Calculations on WNi₃P₅ (Pmn2₁) with r2SCAN+rVV10 yield a mass per unit volume of 7.21 g cm⁻³, a signed distance to the hull of all other phases (positive above) of 73 meV atom⁻¹, an E_coh per atom of 4.96 eV atom⁻¹ and a DOS at EF of 0.39 per eV per atom.
Calculations on AuNbSe₄ (C2/m) with r2SCAN+rVV10 yield a mass per unit volume of 7.10 g cm⁻³, a signed distance to the hull of all other phases (positive above) of 81 meV atom⁻¹, an E_coh per atom of 4.05 eV atom⁻¹ and a DOS at EF of 0.39 per eV per atom.
With r2SCAN meta-GGA, we obtain for pyrochlore Lu₂V₂O₇ a mass per unit volume of 7.72 g cm⁻³, a signed distance to the hull of all other phases (positive above) of 45 meV atom⁻¹, an E_coh per atom of 6.66 eV atom⁻¹ and a DOS at EF of 0.05 per eV per atom.
With r2SCAN+U, we obtain for Sr₂FeRuO₆ (P2₁/c) a mass per unit volume of 5.88 g cm⁻³ and a signed distance to the hull of all other phases (positive above) of -60 meV atom⁻¹.